Calculated properties

the gas-phase reaction Mo(CO)5 + SiH(OSiH3)3 → MoH(Si(OSiH3)3)(CO)5 (second reactant: a molecular model of a hydride; surface modeled: silica) was studied in transition-state theory with Eckart tunneling on ωB97M-V//ωB97X-D3(BJ) (remark: not checked against measurements; in ωB97M-V at 300 °C it's limited by collisions, so only an upper bound; a lower saddle may exist; part of the path wasn't followed, so the barrier may be higher; overstated, as the saddle lies below the reactants), where its log10 of the rate constant in cm³ molecule⁻¹ s⁻¹ (100 °C, high-pressure limit) equals -9.7, its log10 of the rate constant in cm³ molecule⁻¹ s⁻¹ (200 °C, high-pressure limit) equals -9.6, its log10 of the rate constant in cm³ molecule⁻¹ s⁻¹ (300 °C, high-pressure limit) equals -9.6 and its log10 of the rate constant in cm³ molecule⁻¹ s⁻¹ (400 °C, high-pressure limit) equals -9.8. the gas-phase reaction Hf(CH3O)(MeCp)2(CH3) + cyclo[CH2SiH2CH2SiH2] → Hf(CH2SiH2CH2SiH2(cyclo[CHCHCHCHC(CH3)]))(CH3O)(MeCp)(CH3) (second reactant: a molecular model of a carbosilane ring of two Si; surface modeled: a low-k organosilicate) was studied in transition-state theory with Eckart tunneling on PBE0-D3(BJ)//ωB97X-D3(BJ) (remark: not checked against measurements; another of the model's groups binds in the highest saddle, which may lie too low), where its log10 of the rate constant in cm³ molecule⁻¹ s⁻¹ (100 °C, high-pressure limit) equals -42.6, its log10 of the rate constant in cm³ molecule⁻¹ s⁻¹ (200 °C, high-pressure limit) equals -37.0, its log10 of the rate constant in cm³ molecule⁻¹ s⁻¹ (300 °C, high-pressure limit) equals -33.3 and its log10 of the rate constant in cm³ molecule⁻¹ s⁻¹ (400 °C, high-pressure limit) equals -30.7.